Computed values

1. Ni(iPr-dad)2 adsorbed on Ni/Si-terminated NiSi(111) precovered with 3.9 CH3 per nm², 1.54 nm² cell, iPr-dad: 1,4-diisopropyl-1,4-diazabutadiene: optB88-vdW//rev-vdW-DF2 (remark: the same calculation in rev-vdW-DF2 missed its lab check on clean surfaces) chemisorption or physisorption energy (negative if bound) -1.23 eV
2. N2 adsorbed on bare bixbyite-structured In2O3(111), coverage 0.56 × 10¹⁴ cm⁻², molecular state: rev-vdW-DF2//r2SCAN+rVV10 E_slab+ads − E_slab − E_ads,free -0.17 eV
3. CH3OH on Cl/Rh(211) at an Cl precoverage of 5.6 atoms/nm², slab cell with a surface area of 1.07 nm²: RPBE//rev-vdW-DF2 (remark: the same calculation in rev-vdW-DF2 missed its lab check on clean surfaces) chemisorption or physisorption energy (negative if bound) 0.04 eV, ΔΔE_ads vs. clean surface (positive = weaker binding) 0.24 eV
4. Sc(acac)3 adsorbed on Al/Sc-terminated Al3Sc(111) precovered with 2.5 CH3CH(CH2)CH3 per nm², 2.03 nm² cell, acac: acetylacetonate: r2SCAN+rVV10//rev-vdW-DF2 (remark: the same calculation in rev-vdW-DF2 missed its lab check on clean surfaces) chemisorption or physisorption energy (negative if bound) -2.56 eV, ΔΔE_ads vs. clean surface (positive = weaker binding) 0.54 eV
5. NO(ads) on CH2CHCHCH2-precovered Mo(110) with a CH2CHCHCH2 areal density of 1.8 × 10^14 cm⁻², slab cell with a surface area of 1.12 nm²: optB88-vdW//rev-vdW-DF2 (remark: the same calculation in rev-vdW-DF2 missed its lab check on clean surfaces; the layer rearranges into a lower form than its reference) chemisorption or physisorption energy (negative if bound) -3.89 eV, ΔΔE_ads vs. clean surface (positive = weaker binding) -0.09 eV
6. CH4 adsorbed on Si-terminated NbSi2(10-12) precovered with 3.9 Cl per nm², 1.53 nm² cell: RPBE//rev-vdW-DF2 (remark: the same calculation in rev-vdW-DF2 missed its lab check on clean surfaces) chemisorption or physisorption energy (negative if bound) 0.07 eV, ΔΔE_ads vs. clean surface (positive = weaker binding) 0.02 eV
7. (CH3)2NNH2(ads) on NH-precovered Ru(0001) with a NH areal density of 9.8 × 10^14 cm⁻², slab cell with a surface area of 1.02 nm²: rev-vdW-DF2 (remark: this method missed its lab check on clean surfaces) chemisorption or physisorption energy (negative if bound) -0.65 eV
8. surface-bound CH3NH2 on silicon-terminated Mo5Si3(110): optB88-vdW//rev-vdW-DF2 (remark: the same calculation in rev-vdW-DF2 missed its lab check) chemisorption or physisorption energy (negative if bound) -1.11 eV, E_form (ref. CH4(g), NH3(g), H2(g)) -0.08 eV
9. NH2 adsorbed on GaN(0001), with three Cl for every four top Ga atoms, coverage 0.95 per nm², intact: ωB97M-V//r2SCAN+rVV10 (remark: not checked against measurements; distant slab atoms move, so it may depend on the cell's size; the slab has an unscreened polarization field) E_slab+ads − E_slab − E_ads,free -1.51 eV
10. IrCl(CO)3 adsorbed on Ir(111) precovered with 6.8 Cl per nm², 1.03 nm² cell: optB88-vdW//rev-vdW-DF2 (remark: the same calculation in rev-vdW-DF2 missed its lab check on clean surfaces) chemisorption or physisorption energy (negative if bound) -1.72 eV
11. CH4 on cubic (zinc-blende) ZnS(110) precovered with one H2S per top Zn site, of which one third is dissociated as SH + H, coverage 0.82 × 10¹⁴ cm⁻², molecular state: HSE06-D3//r2SCAN+rVV10 (remark: not checked against measurements) E_slab+ads − E_slab − E_ads,free -0.18 eV
12. SiH3N(CH3)2(ads) on (Co,Si)-terminated CoSi(100) with PF3(ads) already present at 4.3 nm⁻², slab cell with a surface area of 1.17 nm²: optB88-vdW//rev-vdW-DF2 (remark: the same calculation in rev-vdW-DF2 missed its lab check on clean surfaces; an adsorbed state may be short-lived) chemisorption or physisorption energy (negative if bound) -1.31 eV